Task: estimate the harmonic transition-state theory on r²SCAN+rVV10//rev-vdW-DF2 result for *Mo(N(CH$_3$)$_2$)4 → *Mo(CH$_3$NCH$_2$)(N(CH$_3$)$_2$)3 + *H over Si/Mo(110) (Si precoverage 14.3 atoms/nm²) (in-plane cell area 1.75 nm²) (remark: the same calculation in rev-vdW-DF2 missed its lab check on clean surfaces' barriers).
Answer: log10 of the reaction probability per collision from the gas (300 °C) 0.0

Q: What does harmonic transition-state theory on r²SCAN+rVV10//rev-vdW-DF2 give for the reaction Ru(EtCp)(dmpd)* → Ru(dmpd)* + (EtCp)* on Ru(0001) precovered with 0.6 (EtCp) per nm² (1.59 nm² cell, dmpd: 2,4-dimethylpentadienyl) (remark: the same calculation in rev-vdW-DF2 missed its lab check on clean surfaces' barriers; any barrier to entering the layer is left out; DFT didn't follow the whole path; the saddle is mainly another motion than the bond's breaking; may be too fast, as any rise to the separated fragments isn't counted)?
A: The log10 of the reaction probability per collision from the gas (300 °C, if the layer doesn't block it) is -0.2.

Task: estimate the harmonic transition-state theory on RPBE//rev-vdW-DF2 result for the elementary step C$_2$H$_2$_ad → 2 CH_ad on Ir(111) with a B precoverage of 23.3 × 10¹⁴ atoms/cm² (in-plane cell area 1.03 nm²) (remark: the saddle has no imaginary mode on a rigid slab; the surface itself rearranges; the layer rearranges into a higher form than its reference, and a lower one may exist; the search may have missed a lower arrangement of the layer).
Answer: log10 of the reaction probability per collision from the gas (300 °C) 0.0

Q: What does harmonic transition-state theory on RPBE//rev-vdW-DF2 give for the reaction O2* → 2 O* on Rh(111) precovered with 6.0 Cl per nm² (1.01 nm² cell) (remark: any barrier to entering the layer is left out)?
A: The log10 of the reaction probability per collision from the gas (300 °C, if the layer doesn't block it) is -3.0.

Q: What does harmonic transition-state theory on RPBE//rev-vdW-DF2 give for the reaction Si3H8* → SiH3SiH2* + SiH3* on Si-terminated tetragonal MoSi2(112) precovered with 12.1 O per nm² (in-plane cell area 1.24 nm²) (remark: the layer has a lower arrangement that the search missed; the surface itself rearranges; may include a further rebuilding of the surface; a lower path, on which other bonds change too, may exist; only an estimate, as no saddle converged)?
A: The log10 of the reaction probability per collision from the gas (300 °C, if the layer doesn't block it) is -20.7.

Task: estimate the harmonic transition-state theory on RPBE//rev-vdW-DF2 result for the decomposition of adsorbed TiCl$_4$ to adsorbed TiCl$_3$ and adsorbed Cl on silicon-terminated C54 TiSi$_2$(111) with 17.6 preadsorbed titanium atoms per square nanometer (in-plane cell area 1.36 nm²) (remark: the program warned about an electronic state; may be too fast, as any rise to the separated fragments isn't counted).
Answer: log10 of the reaction probability per collision from the gas (300 °C) 0.0

Q: What does harmonic transition-state theory on rev-vdW-DF2 give for the reaction AlCl3* → AlCl2* + Cl* on Al-terminated θ-CuAl2(001) precovered with 21.9 Cu per nm² (1.46 nm² cell) (remark: this method missed its lab check on clean surfaces' barriers; the layer has a lower arrangement that the search missed; the barrier may be too high, as the path starts above the reactants' lowest state; the saddle has no imaginary mode on a rigid slab; the surface itself rearranges; counts from the reactant's rearranged layer; the top may be too high, as its layer is in a higher form than the reactant's; the layer is metastable; the saddle is mainly another motion than the bond's breaking; may be too fast, as any rise to the separated fragments isn't counted)?
A: The log10 of the reaction probability per collision from the gas (300 °C) is 0.0.

Q: What does harmonic transition-state theory on RPBE//rev-vdW-DF2 give for the reaction Co(CO)4* → Co(CO)3* + CO* on Co(0001) (remark: it probably has a faster way to split; further bonds break past the saddle)?
A: The log10 of the reaction probability per collision from the gas (300 °C) is 0.0.

Q: What does harmonic transition-state theory on RPBE//rev-vdW-DF2 give for the reaction CO* → C* + O* on Si-terminated CoSi2(111) precovered with 16.1 Si per nm² (in-plane cell area 1.12 nm²)?
A: The log10 of the reaction probability per collision from the gas (300 °C) is -21.5.